Crystal, Case, Method, Remark, IIR per cell (E ⊥ surface) [km/mol]
(101) surface of α-cristobalite SiO₂ with 4.9 Q³ silanols/nm², "band of the antisymmetric deformation of CH3 bonded to O (6 modes per cell) at the reacting site after the step Hf-O-H* + Ti(OMe)4 → Hf-O-Ti(OMe)3* + MeOH (earlier: HfCl4 binds at O-H and loses Cl as HCl, then H2O replaces the grafted group's Cl with OH, releasing HCl (three times)), 1.6 nm² per periodic cell", DFT (PBEsol), not checked against measurements; the product may have lower forms, 13